compound  case  method  remark  adsorption energy ΔE_ads of the unreacted species (more negative = more strongly bound) [eV]
(2×1)-reconstructed Si(100) surface with each dimer atom capped by a single F  etch step (*Si)SiF3 + Br2(g) → *SiBr + SiBrF3(g) (Br2 breaking the last Si-Si back bond; once the site has reacted with 2 F2), 1.18 nm² surface cell  r2SCAN+rVV10  not checked against measurements  -0.26